According to r2SCAN meta-GGA, Cu3AgSi2Se6 [P1, #1] has a formation energy referenced to the Cm phases of Cu2SiSe3 and Ag2SiSe3 of 8.438 meV atom⁻¹.

According to HSEsol, a neutral vacancy on the La sublattice (site 2 of 2) in intermetallic Mg2La3In4 [C2/m, #12] (simulation box of 36 atoms) has a density of states within about 0.4 eV of the Fermi energy of 0.531 states/eV per atom.